Q: What does PBEsol+SOC give for a slab model of the (001) surface of Ce1 Sb1 Te1 (about 9 Å thick)?
A: The magnetization M is 0.18 Bohr magnetons per atom.

Q: What does DFT (PBEsol) give for Bi3 P1 Sn2 Zn2 (space group No. 5)?
A: The average DOS within approximately ±0.4 eV of the Fermi level is 0.119 states/eV per atom.

Q: What does DFT (PBEsol) give for K4CuAgSb2 (space group C2/m)?
A: The ΔH$_{f}$ is -0.33 eV per atom.

Task: estimate the PBEsol+D3 result for Ga2 In1 Se1 Te2 (space group No. 8).
Answer: calculated minimum direct band gap 1.005 eV

Q: What does DFT (LDA) give for a Sb$_{\mathrm{Si}}$ center in scandium manganese aluminum silicide (Sc$_{3}$MnAl$_{3}$Si$_{2}$) (space group No. 157) (1 in 6) (remark: not the ground state; doubtful)?
A: The total magnetization of the cell is 4.058 μ_B.

Q: What does DFT (PBEsol) give for the (001) facet of indium gallium antimonide (In$_{2}$GaSb$_{3}$) (space group No. 12) (16.8 Å film)?
A: The average DOS within approximately ±0.2 eV of the Fermi level is 0.493 states/eV per atom.

Task: estimate the DFT (LDA) result for the (001) surface of ZrCoSi (space group Pnma) (14.1 Å film).
Answer: WF 3.69 eV

Q: What does hybrid DFT (HSE06) give for a Cd$_{\mathrm{Sb}}$ center in nickel tin antimonide (Ni$_{2}$SnSb) (space group No. 59) (1 in 8)?
A: The average DOS within approximately ±0.4 eV of the Fermi level is 0.364 states/eV per atom.

Task: estimate the DFT (PBEsol) result for a (100)-oriented ordered Rb$_{0.5}$Li$_{0.5}$Cl surface (space group No. 129) (7.1 Å film).
Answer: surface formation energy 0.21 J/m2

Task: estimate the DFT (LDA) result for a Sb$_{\mathrm{Cd}}$ center (site 4 of 4) in cadmium zinc telluride (Cd$_{4}$Zn$_{3}$Te$_{7}$) (space group No. 44) (1 in 8) (remark: doubtful: the moment doesn't fit the electron count, so bands are partly filled on this k-mesh).
Answer: calculated largest gap near E$_{F}$ 0.495 eV and calculated ε(lowest unoccupied) − ε(highest occupied) 0.000 eV

Task: estimate the DFT (PBEsol) result for the (010) facet of La-Ir-Ga compound La$_{3}$Ir$_{3}$Ga$_{2}$ (space group No. 63) (11.8 Å film).
Answer: WF 3.00 eV

Q: What does r2SCANh give for Ba2 Mn1 O1 S5 U1 (space group No. 107)?
A: The magnetization M is 0.50 Bohr magnetons per atom.

Task: estimate the hybrid DFT (HSE06) result for a C$_{\mathrm{N}}$ center in Cl8 N1 W2 (space group No. 2) (1 in 4) (remark: doubtful: it includes the strain energy of another functional's geometry).
Answer: ΔE$_{sub}$ 2.11 eV

Task: estimate the DFT (r2SCAN) result for a neutral Si-on-Ge antisite (site 3 of 7) in Ge7SiC4 (space group P3m1) (36-atom cell).
Answer: average DOS within approximately ±0.4 eV of the Fermi level 0.162 states/eV per atom

Q: What does DFT (PBEsol) give for the (110) facet of Ti-Nb-V compound TiNbV (space group No. 129) (8.9 Å film)?
A: The calculated band gap is 0.00 eV.

Q: What does BEEF-vdW give for an Y$_{\mathrm{Cr}}$ center in chromium gallium carbide MAX phase (space group No. 194) (1 in 16) (remark: doubtful)?
A: The average DOS within approximately ±0.4 eV of the Fermi level is 0.753 states/eV per atom, the spin polarisation near the Fermi level is 18.11 %, the total magnetization of the cell is 8.123 μ_B and the largest local magnetic moment (spin contribution) is 1.656 μ_B.

Task: estimate the vdW-DF3-opt2 result for a La$_{\mathrm{Sr}}$ center in barium strontium tin oxide (BaSrSnO$_{4}$) (space group No. 63) (1 in 6) (remark: doubtful: it includes the strain energy of another functional's geometry).
Answer: ΔE$_{sub}$ -0.17 eV

Task: estimate the DFT (r2SCAN) result for BaSrAl4S8 (space group C222).
Answer: average distance from Sr to its 8 nearest neighbors 3.173 Å

Q: What does DFT (PBEsol) give for the (010) facet of Rh-Ag-Zn compound Rh$_{2}$AgZn$_{3}$ (space group No. 65) (19.0 Å film)?
A: The surface formation energy is 1.85 J/m2.

Task: estimate the DFT (r2SCAN) result for an In$_{\mathrm{Al}}^{×}$ center (next to 11 Al and 1 In) in In-Al compound InAl$_{8}$ (space group No. 139) (27-atom cell, Al-rich).
Answer: defect formation energy 0.00 eV

Task: estimate the MS-B86bl result for a slab model of the (10$\bar{1}$0) surface of Sr-Pt-Zn compound SrPtZn (about 12 Å thick (on the ordered crystal's own axes), with La for the outermost Sr).
Answer: WF 2.31 eV

Task: estimate the MACE-MPA-0 (machine-learned potential) result for Ag2 Ba2 In1 S2 Se4 Y1 (space group No. 12).
Answer: bulk elastic modulus 37 GPa

Task: estimate the Stillinger-Weber (force field) result for Hg1 Se2 Te1 Zn2 (space group No. 156).
Answer: C44 18.48 GPa, Poisson's ratio (Hill) 0.332, isotropic aggregate V$_{P}$ 3.773 km s⁻¹, speed of sound (shear waves, polycrystal) 1.893 km s⁻¹ and Debye temperature from elastic constants 212.7 K

Task: estimate the N12 result for the Sr-Zn compound SrZn$_{11}$ (space group No. 141) (remark: doubtful: it includes the strain energy of another functional's geometry).
Answer: ΔH$_{f}$ -0.14 eV per atom

Task: estimate the hybrid DFT (HSE06) result for a (11$\bar{2}$0)-oriented Ge1 Hg1 S1 surface (space group No. 156) (7.1 Å film).
Answer: ionisation energy 5.57 eV

Task: estimate the DFT (r2SCAN) result for the (100) surface of BeCd4Te5 (space group Imm2) (4.4 Å film).
Answer: calculated minimum direct band gap 2.582 eV

Q: What does DFT (PBEsol) give for a V$_{\mathrm{Al}}^{×}$ center (next to 6 Al and 6 Nb) in niobium molybdenum aluminum carbide (Nb$_{2}$MoAlC$_{2}$) (space group No. 156) (48-atom cell)?
A: The average DOS within approximately ±0.4 eV of the Fermi level is 0.455 states/eV per atom.

Task: estimate the hybrid DFT (HSE06) result for a V$_{\mathrm{Mo}}^{×}$ center (next to 6 Se) in ordered MoSe$_{1.5}$Te$_{0.5}$ (space group No. 160) (24-atom cell, from the pure elements) (remark: doubtful: it includes the strain energy of another functional's geometry).
Answer: defect formation energy 5.95 eV

Task: estimate the DFT (r2SCAN) result for the (100) facet of hafnium molybdenum germanide (Hf$_{4}$MoGe$_{3}$) (space group No. 140) (10.4 Å film).
Answer: surface formation energy 2.14 J/m2

Task: estimate the DFT (r2SCAN) result for the (010) facet of cesium aluminum antimonide (Cs$_{6}$AlSb$_{3}$) (space group No. 11) (6.4 Å film).
Answer: surface formation energy 0.22 J/m2

Task: estimate the PET-OMat-S (machine-learned potential) result for titanium manganese silicide (Ti$_{2}$Mn$_{3}$Si) (space group No. 194).
Answer: C44 83.30 GPa, Poisson's ratio (Hill) 0.296, isotropic aggregate V$_{P}$ 6.990 km s⁻¹, speed of sound (shear waves, polycrystal) 3.760 km s⁻¹ and Debye temperature from elastic constants 535.4 K

Task: estimate the hybrid DFT (HSE06) result for Gd substituting for Y (15-fold site) in Y5Si3 (space group P63/mcm) (1 in 20).
Answer: average DOS within approximately ±0.4 eV of the Fermi level 0.430 states/eV per atom, spin polarisation near the Fermi level 3.56 %, total magnetization of the cell 8.054 μ_B and largest local magnetic moment (spin contribution) 7.237 μ_B